DFT results

Q: What does RPBE//rev-vdW-DF2 give for the reaction Ru(Me-amd)2(CO)2* → Ru(CH3NC(CH3)NCH2)(Me-amd)(CO)2* + H* on Ru(0001) precovered with 10.1 H per nm² (1.59 nm² cell, Me-amd: N,N'-dimethylacetamidinate) (remark: a stray imaginary mode, so a lower structure may lie near; the search may have missed a lower arrangement of the layer; the clean surface was searched harder than the layer)?
A: The coverage-induced shift of the transition-state energy from its clean-surface value, both relative to the gas phase is 1.47 eV.

Q: What does r2SCAN+rVV10//rev-vdW-DF2 give for Si2H6* dissociation to SiH3SiH2* + H* on the (112) face of Si-terminated tetragonal MoSi2 carrying 2.4 (CH3)3CN per nm² (1.65 nm² cell) (remark: the same calculation in rev-vdW-DF2 missed its lab check on clean surfaces' barriers; the clean surface's cell may differ in width; it binds differently on the clean surface)?
A: The coverage-induced shift of the transition-state energy from its clean-surface value, both relative to the gas phase is 0.36 eV.

Task: estimate the rev-vdW-DF2 result for the reaction MoCp2Cl2* + O* → MoCpCl2* + cyclo[CH(O)CHCHCHCH]* on Mo(110) precovered with 9.1 O per nm² (1.75 nm² cell) (remark: this method missed its lab check on clean surfaces' barriers; the barrier may be far too high, as the path may not begin at the reactant's lowest pose; the clean surface was searched harder than the layer; only an estimate, as no saddle converged; it binds differently on the clean surface; the clean surface's cell may differ in width; the clean surface's value is doubtful).
Answer: coverage-induced shift of the transition-state energy from its clean-surface value, both relative to the gas phase 1.15 eV

Task: estimate the RPBE//rev-vdW-DF2 result for the surface reaction AlCl3(ads) → AlCl2(ads) + Cl(ads) on Al/Sc-terminated Al3Sc(111) initially covered with N(CH3)2 at 4.3 per nm² (1.16 nm² cell) (remark: the saddle has no imaginary mode on a rigid slab; the surface itself rearranges; it binds differently on the clean surface).
Answer: coverage-induced shift of the transition-state energy from its clean-surface value, both relative to the gas phase 1.67 eV

Q: What does optB88-vdW//rev-vdW-DF2 give for the reaction AlH(CH3)2* → AlH(CH3)* + CH3* on Al-terminated γ-TiAl(110) precovered with 8.8 Cl per nm² (1.37 nm² cell) (remark: the same calculation in rev-vdW-DF2 missed its lab check on clean surfaces' barriers; the layer has a lower arrangement that the search missed; the surface itself rearranges; counts from the reactant's rearranged layer; the top may be too high, as its layer is in a higher form than the reactant's; the search may have missed a lower arrangement of the layer; may include a further rebuilding of the surface; the layer is metastable; it binds differently on the clean surface; the clean surface's value is doubtful)?
A: The coverage-induced shift of the transition-state energy from its clean-surface value, both relative to the gas phase is 0.41 eV.

Task: estimate the r2SCAN+rVV10//rev-vdW-DF2 result for the dissociation of adsorbed IrF6 into adsorbed IrF5 and F on H-precovered Ir(211) (5.5 H atoms per nm²) (1.09 nm² cell) (remark: the same calculation in rev-vdW-DF2 missed its lab check on clean surfaces' barriers; it binds differently on the clean surface).
Answer: coverage-induced shift of the transition-state energy from its clean-surface value, both relative to the gas phase 1.10 eV

Q: What does rev-vdW-DF2 give for the reaction Si2Cl6* → SiCl2SiCl3* + Cl* on Si-terminated Mo3Si(110) precovered with 3.0 CO per nm² (1.35 nm² cell) (remark: this method missed its lab check on clean surfaces' barriers; DFT didn't follow the whole path; it binds differently on the clean surface; the clean surface's value is doubtful)?
A: The coverage-induced shift of the transition-state energy from its clean-surface value, both relative to the gas phase is 0.02 eV.

Q: What does RPBE//rev-vdW-DF2 give for the reaction Ni(iPr-amd)2* → Ni(iPr-amd)* + iPr-amd* on Ni/Si-terminated NiSi(111) precovered with 0.6 iPr-amd per nm² (1.54 nm² cell, iPr-amd: N,N'-diisopropylacetamidinate) (remark: the surface itself rearranges; the layer rearranges into a higher form than its reference, and a lower one may exist; the clean surface was searched harder than the layer; DFT didn't follow the whole path; it binds differently on the clean surface; the clean surface's value is doubtful)?
A: The coverage-induced shift of the transition-state energy from its clean-surface value, both relative to the gas phase is 2.24 eV.

Q: What does r2SCAN+rVV10//rev-vdW-DF2 give for H2O* → OH* + H* on EtCp-precovered Rh(211) (1.7 EtCp/nm²) (1.78 nm² cell) (remark: the same calculation in rev-vdW-DF2 missed its lab check on clean surfaces' barriers; the slab's lower magnetic state isn't used; the clean surface's cell may differ in width)?
A: The coverage-induced shift of the transition-state energy from its clean-surface value, both relative to the gas phase is 0.12 eV.

Task: estimate the optB88-vdW//rev-vdW-DF2 result for the reaction RhCl(CO)2* + Si* → Rh(CO)2* + SiCl* on Si-terminated MnP-type RhSi(011) (axes b < a < c) precovered with 12.6 Si per nm² (1.58 nm² cell) (remark: the same calculation in rev-vdW-DF2 missed its lab check on clean surfaces' barriers; the search may have missed a lower arrangement of the layer).
Answer: coverage-induced shift of the transition-state energy from its clean-surface value, both relative to the gas phase 0.56 eV

Q: What does optB88-vdW//rev-vdW-DF2 give for the reaction Ni(Me-amd)* → Ni* + Me-amd* on Si-terminated NiSi2(111) precovered with 15.6 Ni per nm² (1.15 nm² cell, Me-amd: N,N'-dimethylacetamidinate) (remark: the same calculation in rev-vdW-DF2 missed its lab check on clean surfaces' barriers; the saddle has no imaginary mode on a rigid slab; the clean surface was searched harder than the layer)?
A: The coverage-induced shift of the transition-state energy from its clean-surface value, both relative to the gas phase is 0.28 eV.

Task: estimate the RPBE//rev-vdW-DF2 result for the reaction SiH4* → SiH3* + H* on Ru/Si-terminated CsCl-type RuSi(110) precovered with 14.4 Si per nm² (0.97 nm² cell) (remark: the surface itself rearranges; it binds differently on the clean surface).
Answer: coverage-induced shift of the transition-state energy from its clean-surface value, both relative to the gas phase 1.65 eV

Task: estimate the optB88-vdW//rev-vdW-DF2 result for the step SiH3N(CH3)2* → SiH2N(CH3)2* + H* on Cp-precovered CoSi(100) (Co/Si termination, 1.9 Cp nm⁻²) (1.56 nm² cell) (remark: the same calculation in rev-vdW-DF2 missed its lab check on clean surfaces' barriers; the clean surface's cell may differ in width).
Answer: coverage-induced shift of the transition-state energy from its clean-surface value, both relative to the gas phase 0.10 eV

Task: estimate the optB88-vdW//rev-vdW-DF2 result for the reaction Si3H8* → SiH3SiH2SiH2* + H* on Si-terminated C54-TiSi2(111) precovered with 3.9 (Cp) per nm² (1.82 nm² cell) (remark: the same calculation in rev-vdW-DF2 missed its lab check on clean surfaces' barriers; the layer has a lower arrangement that the search missed; the barrier may be too high, as the path starts above the reactants' lowest state; the barrier may be too low, as DFT didn't follow the whole path; it binds differently on the clean surface; the clean surface's cell may differ in width).
Answer: coverage-induced shift of the transition-state energy from its clean-surface value, both relative to the gas phase 1.59 eV

Task: estimate the RPBE//rev-vdW-DF2 result for the surface reaction IrF6(ads) → IrF5(ads) + F(ads) on Al/Ir-terminated IrAl(110) initially covered with CH3CH(CH2)CH3 at 2.9 per nm² (1.02 nm² cell) (remark: the clean surface's value is doubtful).
Answer: coverage-induced shift of the transition-state energy from its clean-surface value, both relative to the gas phase -0.39 eV

Task: estimate the optB88-vdW//rev-vdW-DF2 result for the reaction Si2H6* + Cl* → SiH3SiH2* + HCl* on Si-terminated IrSi(011) (axes b < a < c) precovered with 8.9 Cl per nm² (1.57 nm² cell) (remark: the same calculation in rev-vdW-DF2 missed its lab check on clean surfaces' barriers; it binds differently on the clean surface).
Answer: coverage-induced shift of the transition-state energy from its clean-surface value, both relative to the gas phase 1.17 eV

Q: What does RPBE//rev-vdW-DF2 give for the surface reaction SiCl4* → SiCl3* + Cl* on silicon-terminated CoSi2(111) precovered with 1.3 iPr-amd/nm² (1.49 nm² cell, iPr-amd: N,N'-diisopropylacetamidinate) (remark: the saddle is mainly another motion than the bond's breaking; the clean surface's cell may differ in width)?
A: The coverage-induced shift of the transition-state energy from its clean-surface value, both relative to the gas phase is 0.84 eV.

Task: estimate the rev-vdW-DF2 result for the reaction SiCH3* → CH3* + Si* on Si-terminated TaSi2(10-12) precovered with 11.8 Si per nm² (1.53 nm² cell) (remark: this method missed its lab check on clean surfaces' barriers; the barrier may be too high, as the path starts above the reactants' lowest state).
Answer: coverage-induced shift of the transition-state energy from its clean-surface value, both relative to the gas phase 0.54 eV

Q: What does optB88-vdW//rev-vdW-DF2 give for bond scission in AlH(CH3)2* to give AlH(CH3)* and CH3* on Al-terminated Al3Ta(110) with a pre-existing I adlayer of 5.7 atoms per nm² (1.4 nm² cell) (remark: the same calculation in rev-vdW-DF2 missed its lab check on clean surfaces' barriers; the layer rearranges into a higher form than its reference, and a lower one may exist; only an estimate, as no saddle converged; it binds differently on the clean surface; further bonds break past the saddle)?
A: The coverage-induced shift of the transition-state energy from its clean-surface value, both relative to the gas phase is 0.05 eV.

Q: What does r2SCAN+rVV10//rev-vdW-DF2 give for the reaction Nb(CH3)3Cl2* → Nb(CH3)2Cl2* + CH3* on Si-terminated NbSi2(10-12) precovered with 6.5 CH3 per nm² (1.53 nm² cell) (remark: the same calculation in rev-vdW-DF2 missed its lab check on clean surfaces' barriers; the barrier may be far too high, as the path may not begin at the reactant's lowest pose; the saddle has no imaginary mode on a rigid slab; the surface itself rearranges; the layer rearranges into a higher form than its reference, and a lower one may exist; may include a further rebuilding of the surface; it binds differently on the clean surface)?
A: The coverage-induced shift of the transition-state energy from its clean-surface value, both relative to the gas phase is 2.56 eV.

Q: What does RPBE//rev-vdW-DF2 give for the reaction SiHCl3* → SiHCl2* + Cl* on Si-terminated PtSi(011) (axes b < a < c) precovered with 3.8 CH2CHCH2 per nm² (1.58 nm² cell) (remark: the barrier may be too high, as the path starts above the reactants' lowest state; the layer rearranges into a higher form than its reference, and a lower one may exist; DFT didn't follow the whole path; the clean surface's value is doubtful)?
A: The coverage-induced shift of the transition-state energy from its clean-surface value, both relative to the gas phase is 1.62 eV.

Task: estimate the optB88-vdW//rev-vdW-DF2 result for the reaction Ru(C6H6)(chd)* → Ru(chd)* + C6H6* on Al-terminated RuAl(100) precovered with 16.1 H per nm² (1.61 nm² cell, chd: 1,3-cyclohexadiene) (remark: the same calculation in rev-vdW-DF2 missed its lab check on clean surfaces' barriers; DFT didn't follow the whole path; it binds differently on the clean surface; the clean surface's value is doubtful).
Answer: coverage-induced shift of the transition-state energy from its clean-surface value, both relative to the gas phase -1.24 eV

Task: estimate the optB88-vdW//rev-vdW-DF2 result for the SiH4* + F* → SiH3* + HF* step on Si-terminated WSi2(112) (tetragonal phase) at 16.9 nm⁻² F precoverage (1.24 nm² cell) (remark: the same calculation in rev-vdW-DF2 missed its lab check on clean surfaces' barriers; the layer has a lower arrangement that the search missed; the surface itself rearranges; the layer rearranges into a higher form than its reference, and a lower one may exist; may include a further rebuilding of the surface).
Answer: coverage-induced shift of the transition-state energy from its clean-surface value, both relative to the gas phase 1.53 eV

Q: What does r2SCAN+rVV10//rev-vdW-DF2 give for the reaction AlH3(N(CH3)3)* → AlH3* + N(CH3)3* on Al-terminated θ-CuAl2(001) precovered with 1.1 hfac per nm² (1.83 nm² cell, hfac: hexafluoroacetylacetonate) (remark: the same calculation in rev-vdW-DF2 missed its lab check on clean surfaces' barriers; the saddle has no imaginary mode on a rigid slab; the clean surface's cell may differ in width)?
A: The coverage-induced shift of the transition-state energy from its clean-surface value, both relative to the gas phase is 0.08 eV.